Computed values

tetragonal PdAgAu₂ in P4/mmm, spin-orbit: if heavy
functional: the bands' velocities (r2SCAN, with PBEsol's spin-orbit correction)
r2SCAN plasma frequency: 6.81 eV